Calculated properties

We ran vdW-DF-cx on the (11-20) surface of InAl3N2P2 (P3m1) (8.8 Å film) (remark: doubtful: it includes the strain energy of another functional's geometry) and found that its surface energy is 0.31 J/m^2.